Calculated properties

Formula & Symmetry & Functional & Result \\
\hline
rhombohedral K2Sn2O3 & R-3m, No. 166 & DFT-HSE06 & electronic permittivity 4.38; refractive index 2.09; birefringence 0.171; reflectance below the gap 0.125; electronic polarisability 18.8 Å³ per formula unit \\
β-LiVO(PO4) & - & r²SCAN+U & rms displacement along one axis at 298 K (Li) 0.128 Å; rms displacement along one axis at 298 K (V) 0.062 Å; rms displacement along one axis at 298 K (P) 0.061 Å; rms displacement along one axis at 298 K (O) 0.086 Å \\